First-principles data

[r2SCAN] Ba2Y5H12 in I4/mmm: total magnetic moment per atom = 0.00 μ_B/atom
[r2SCAN] PdBF5 in Imm2: total magnetic moment per atom = 0.00 μ_B/atom
[r2SCAN] Hf3Ti2Pt3C in P63/mcm: total magnetic moment per atom = 0.00 μ_B/atom
[r2SCAN] V2OsB2 in P4/mbm: total magnetic moment per atom = 0.00 μ_B/atom